DFT results

1. tetragonal NiMgP [P4/nmm]: r²SCAN density of states within about 0.2 eV of the Fermi level 0.499 states/eV per atom, Drude plasma energy (mean over directions) 4.061 eV, Drude plasma energy (in the basal plane) 4.314 eV, Drude plasma energy (along c) 3.500 eV, resistivity times mean free path, ρλ (mean over directions) 13.50 10⁻¹⁶ Ω m², resistivity times mean free path, ρλ (in the basal plane) 12.08 10⁻¹⁶ Ω m²